DFT results

We ran SevenNet-l3i5 (machine-learned potential) on Zn$_2$Cd$_3$Se$_3$STe (space group Cm) and found that its formation energy is -0.61 eV/atom.